DFT-HSE06 predicts that the (112̄0) surface of trigonal La₆RhCo₂ [P3̄1m] (3.5 Å thick layer) (remark: doubtful: it includes the strain energy of another functional's geometry) has a surface energy of 0.88 J/m2.
SCAN gives the (110) surface of NaGaO2 [I-42d] (5.5 Å film) (remark: doubtful: it includes the strain energy of another functional's geometry) a surface energy of 1.25 J/m2.